First-principles data

At the r2SCAN+U level, ZnSc<sub>2</sub>VO<sub>6</sub> [P1, #1] shows a mean Bader charge on zinc atoms of 1.34 e, a mean Bader charge on scandium atoms of 2.11 e, a mean Bader charge on vanadium atoms of 2.19 e and a mean Bader charge on oxygen atoms of -1.29 e. According to r2SCAN+U, KMnGeF<sub>5</sub> [C2/c, #15] has a distance between the nearest germanium and fluorine atoms of 1.92 angstrom, a distance between the nearest manganese and fluorine atoms of 2.11 angstrom and a distance between the nearest potassium and fluorine atoms of 2.56 angstrom. At the r²SCAN level, Sr<sub>3</sub>Mg<sub>3</sub>Al<sub>8</sub> [Immm, #71] shows an average Bader volume of Sr of 19.9 Å^3, an average Bader volume of Mg of 13.2 Å^3 and an average Bader volume of Al of 28.8 Å^3. According to r²SCAN, TbScGe<sub>2</sub>O<sub>7</sub> [C2, #5] has a m<sub>e</sub>* of 0.49 m_e. At the r2SCAN+U level, Cr5O2(PO4)2 [P-1] shows a mean Bader charge on chromium atoms of 1.46 e, a mean Bader charge on phosphorus atoms of 3.87 e and a mean Bader charge on oxygen atoms of -1.51 e. At the r²SCAN level, SrNiCuSi [P-3m1, #164] shows a bandwidth of hyperbolic dispersion of 0.74 eV and an average imaginary part of the interband relative permittivity (800–2500 nm) of 18. At the r2SCAN+rVV10 level, Rb<sub>3</sub>TeSe [P-6, #174] shows a computed direct band gap with SOC of 1.56 eV. According to r2SCAN+rVV10, KPrS<sub>2</sub> [R-3m, #166] has a bulk elastic modulus of 44 GPa.